Calculated properties

Q: What does LAK ΔSCF on r2SCAN geometries give for a Ga atom (with a share of the trapped electrons; neighbours O at 1.88, 1.90 and 1.91 Å; nearest metal Zn at 2.68 Å; 1.43 Å from the defect) at an O vacancy (charge 0; the missing O was bonded to 1 Ga and 3 Zn; nearest metals Ga at 1.4 Å, Zn at 1.7 Å, Zn at 2.0 Å, Zn at 2.2 Å and In at 2.9 Å) in a-InGaZnO (In:Ga:Zn = 1:1:2) (remark: not checked against measurements; a learned potential made the glass)?
A: The Ga 2p chemical shift in binding energy, referenced to the average of all Ga sites in the defect-free film is -0.55 eV.

Task: estimate the r2SCAN ΔSCF result for a Ga atom (with a share of the trapped electrons; neighbours O at 1.87, 1.87 and 1.90 Å; nearest metal Ga at 2.58 Å; 1.6 Å from the defect) at an O vacancy (charge 0; the missing O was bonded to 1 In and 2 Ga; nearest metals Ga at 1.6 Å, Ga at 1.9 Å, In at 2.0 Å, Ga at 3.2 Å and In at 3.2 Å) in amorphous In-Ga oxide (In:Ga = 3:1) (remark: not checked against measurements; a learned potential made the glass).
Answer: Ga 2p chemical shift in binding energy, referenced to the average of all Ga sites in the defect-free film -0.24 eV

Task: estimate the LAK ΔSCF on r2SCAN geometries result for a Ga atom (neighbours O at 1.80, 1.81 and 1.88 Å; H at 1.61 Å; nearest metal Ga at 3.01 Å; 1.61 Å from the defect) at an O vacancy holding one H (charge +1; as H on metal; the missing O was bonded to 2 In and 1 Ga; nearest metals Ga at 1.8 Å, In at 2.0 Å, In at 2.4 Å, Zn at 3.2 Å and Zn at 3.3 Å) in amorphous InGaZnO₄ quenched at 3 K/ps (remark: not checked against measurements; a learned potential made the glass; without the cell's charged background, about 0.2 eV higher per unit of positive charge).
Answer: Ga 2p chemical shift in binding energy, referenced to the average of all Ga sites in the defect-free film 0.47 eV

Q: What does HSE06 ΔSCF on r2SCAN geometries give for O-site Se in beta-Ga₂O₃ (C2/m, no. 12) (charge 0, on the O site with 3 Ga at 1.84 to 1.94 Å, atom: Ga with 3 O at 1.82 to 1.85 Å and 1 Se at 2.27 Å, 2.3 Å from the defect) (remark: such values missed their lab check, which had only other elements)?
A: The Ga 2p core-level shift relative to the same site in the perfect crystal is 0.06 eV and the Ga 2p binding energy minus its site-averaged value in the defect-free lattice is 0.11 eV.

Task: estimate the HSE06 ΔSCF on r2SCAN geometries result for a Ga atom (neighbours O at 1.82, 1.83, 1.91 and 1.99 Å; nearest metal Zn at 2.89 Å; 2.32 Å from the defect) at an O vacancy (charge +2; the missing O was bonded to 2 In, 1 Ga and 1 Zn; nearest metals In at 2.0 Å, Zn at 2.3 Å, Ga at 2.3 Å, In at 2.7 Å and In at 3.4 Å) in a-InGaZnO (In:Ga:Zn = 4:2:3) (remark: not checked against measurements; a learned potential made the glass; the structure isn't a minimum in HSE06; without the cell's charged background, about 0.2 eV higher per unit of positive charge).
Answer: Ga 2p chemical shift in binding energy, referenced to the average of all Ga sites in the defect-free film 0.50 eV

Task: estimate the LAK ΔSCF on r2SCAN geometries result for a Ga atom (neighbours O at 1.81, 1.81 and 1.90 Å; H at 1.59 Å; nearest metal Zn at 3.11 Å; 1.59 Å from the defect) at an O vacancy holding one H (charge +1; as H on metal; the missing O was bonded to 3 Ga; nearest metals Ga at 1.8 Å, Ga at 2.0 Å, Ga at 2.1 Å, Ga at 2.8 Å and Ga at 3.4 Å) in a-InGaZnO (In:Ga:Zn = 1:4:1) (remark: not checked against measurements; a learned potential made the glass; without the cell's charged background, about 0.2 eV higher per unit of positive charge).
Answer: Ga 2p chemical shift in binding energy, referenced to the average of all Ga sites in the defect-free film -0.34 eV

Q: What does r2SCAN ΔSCF give for a Ga atom (neighbours O at 1.81, 1.83 and 1.88 Å; H at 1.56 Å; nearest metal Ga at 3.02 Å; 1.56 Å from the defect) at an O vacancy holding one H (charge +1; as H on metal; the missing O was bonded to 2 Ga and 1 Zn; nearest metals Ga at 1.7 Å, Zn at 1.9 Å, Ga at 2.1 Å, Ga at 2.9 Å and In at 3.5 Å) in amorphous In-Ga-Zn oxide (In:Ga:Zn = 1:3:2) (remark: not checked against measurements; a learned potential made the glass; without the cell's charged background, about 0.2 eV higher per unit of positive charge)?
A: The Ga 2p chemical shift in binding energy, referenced to the average of all Ga sites in the defect-free film is -0.01 eV.

Task: estimate the PBEsol ΔSCF on HSE06 geometries result for a Ga atom (bonded to 4 O at 1.83 to 1.90 Å; 2.4 Å from the defect's centre; 6.0 Å into the amorphous InGaZnO4 from the interface) at an O vacancy with added H (charge +3; 6.3 Å into the amorphous InGaZnO4 from the interface) in a stack of amorphous SiO2 on amorphous InGaZnO4 (remark: atoms' shifts narrowly missed their lab check; one small model of the interface; includes a wider rearrangement of the stack; atoms move off their sites; the passivant doesn't stay bonded at the defect).
Answer: Ga 2p core-level shift relative to the same atom in the defect-free structure 0.83 eV, initial-state contribution to the Ga 2p core-level shift relative to the same atom without the defect 0.80 eV and contribution of final-state screening to the gallium 2p XPS shift compared with the same atom without the defect 0.03 eV

Q: What does LAK ΔSCF on r2SCAN geometries give for a Ga atom (with a share of the trapped electrons; neighbours O at 1.90, 1.90 and 1.95 Å; nearest metal In at 2.60 Å; 2.38 Å from the defect) at interstitial H (charge -1; as a hydroxyl; nearest metals Ga at 2.4 Å, In at 2.5 Å, Ga at 2.8 Å, Ga at 2.9 Å and In at 3.0 Å) in a-InGaZnO (In:Ga:Zn = 1:2:1) (remark: not checked against measurements; a learned potential made the glass; it may ionize in a larger cell; metals trap two of the electrons, and in HSE06 such forms are almost never as stable as charge +1; includes a lasting rearrangement of the glass; without the cell's charged background, about 0.2 eV higher per unit of positive charge)?
A: The Ga 2p chemical shift in binding energy, referenced to the average of all Ga sites in the defect-free film is -0.99 eV.

Q: What does HSE06 ΔSCF on r2SCAN geometries give for a N vacancy in hexagonal GaN (charge +3, atom: Ga with 3 N at 1.87 Å, 2.3 Å from the defect) (remark: such values missed their lab check, which had only other elements)?
A: The ΔE_B(Ga 2p) relative to the perfect crystal is 2.08 eV.

Task: estimate the r2SCAN ΔSCF on HSE06 geometries result for a Ga atom (bonded to 3 N at 1.87 to 1.89 Å; 2.3 Å from the defect's centre; 1.0 Å into the GaN from the interface at the Ga face (0001) of GaN) at an O vacancy (charge +2; 1.2 Å into the amorphous SiO2 from the interface at the Ga face (0001) of GaN) in a stack of polar-oriented GaN with SiO₂ overlayers (remark: atoms' shifts narrowly missed their lab check; one small model of the interface; atoms move off their sites).
Answer: Ga 2p core-level shift relative to the same atom in the defect-free structure 1.65 eV

Q: What does r2SCAN ΔSCF give for Hf on Ga's site in zinc-blende GaAs (F-43m) (charge +1, atom: Ga with 4 As at 2.44 to 2.48 Å, 4.1 Å from the defect) (remark: such values missed their lab check, which had only other elements; one k-point can split like atoms by about 0.3 eV)?
A: The ΔE_B(Ga 2p) relative to the perfect crystal is 0.27 eV, the initial-state contribution to the Ga 2p core-level shift relative to the perfect crystal is 0.28 eV and the final-state term of the Ga 2p CLS (referenced to the defect-free bulk) is -0.01 eV.